| Crystal | Space group | System | Method | Remark | CBM effective mass [m_e] | experiment |
|---|---|---|---|---|---|---|
| C6Cl2N2S4 | P21/c | at 2 GPa | r2SCAN+D4 | - | 1.18 | - |
| La2Te2S | R-3m | -1.5% biaxial strain in the (0001) plane | rev-vdW-DF2 | - | 0.45 | - |
| C$_2$H$_8$ClN$_5$O | P-1, triclinic | -3% uniaxial strain along [001] | r2SCAN+D4 | doubtful | 4.49 | - |
| Sr$_2$SeI$_2$ | R-3m, rhombohedral | - | PBEsol+D3(BJ) | - | 0.66 | - |
| sodium metaaluminate | P6$_3$/mmc, hexagonal | on the lattice of AgAlO2 | PBEsol | - | 0.36 | - |
| KCdCO3H | P-6m2 | on the lattice of KCdCO3F | SCAN | - | 0.36 | - |
| BaSbO$_3$ | C2/m, monoclinic | - | rSCAN | doubtful | 0.28 | - |
| Ca$_2$Ga$_2$O$_5$ | Ima2, orthorhombic | -1% biaxial strain in the (001) plane | PBEsol | - | 0.32 | - |
| β-tin(II) sulfide | Cmcm, orthorhombic | -1% biaxial strain in the (010) plane | HSE06 | - | 0.24 | unstrained SnS (Pnma): electron mass 0.45 m_e (density-of-states, approximate) |
| Hf$_4$O$_4$TeS$_3$ | Amm2, orthorhombic | - | r2SCAN+D3(BJ) | doubtful | 0.38 | - |
| MgAl$_2$HfO$_6$ | P-3m1, trigonal | - | rev-vdW-DF2 | - | 1.58 | - |
| Tl$_2$SnF$_2$Cl$_4$ | C2/m, monoclinic | -2% biaxial strain in the (001) plane | r2SCAN+rVV10 | - | 0.76 | - |
| RbCN | R3m, rhombohedral | on the lattice of KCN | r2SCAN | - | 0.76 | - |
| Ba$_2$SiTeSe$_3$ | P2$_1$/m, monoclinic | - | r2SCAN | - | 0.61 | - |
| ScBiO$_4$ | Cmmm, orthorhombic | at 2 GPa | HSE06 | - | 0.28 | - |
| CO2 | P42/mnm | - | TASK | - | 2.36 | - |
| Ba$_2$HgSe$_2$F$_2$ | P-4m2, tetragonal | - | MS0 | - | 0.32 | - |
| caesium niobate | P4mm, tetragonal | - | SCAN+rVV10 | doubtful | 0.52 | - |
| C3H9ISn | P21/m | - | HSE06+D3 | - | 0.89 | - |
| Cr$_2$SSe$_2$ | R-3m, rhombohedral | - | r2SCAN+rVV10 | doubtful: the gap is so narrow that the bands may be inverted | 0.37 | - |
| C6Al2Cl10N2S4 | P-1 | -1% uniaxial strain along [001] | LDA | doubtful | 2.24 | - |
| rock-salt sodium fluoride | Fm-3m, cubic | -1.6% biaxial strain in the (001) plane | PBEsol | - | 0.56 | - |
| BaGe$_3$Te$_4$ | Pm, monoclinic | -0.75% biaxial strain in the (100) plane | PBEsol | doubtful: it relaxed to a cell whose proportions differ from the given one's by over 8% | 0.29 | - |
| Al$_5$InP$_2$As$_4$ | P3m1, trigonal | - | PBEsol | - | 0.33 | - |
| strontium scandate | C2/m, monoclinic | - | r2SCAN+D3(BJ) | - | 1.86 | - |
| In$_2$Al$_5$P$_3$As$_4$ | R3m, rhombohedral | at 2 GPa | SCAN | - | 0.33 | - |
| CdInGaGeN$_4$ | I-4, tetragonal | -3% uniaxial strain along [100] | LAK | - | 0.14 | - |
| KAlSe2 | I4/mcm | +2.4% biaxial strain in the (001) plane | r2SCAN | - | 0.24 | - |
| Li$_4$CoSn$_2$S$_7$ | C2, monoclinic | - | mBEEF | doubtful | 1.86 | - |
| Li$_2$GeTe$_3$ | Cm, monoclinic | Cm order | PBEsol+D3(BJ) | - | 0.18 | - |
| Gd2S2Te | P-3m1 | - | SOGGA | doubtful | 5.31 | - |
| Mg2SnO4 | C2/m | +0.75% uniaxial strain along [100] | LDA | - | 0.29 | - |